First-principles data

FNaO₄Sr₄ (space group I4/m, No. 87) by PBEsol -> incompressibility 76 GPa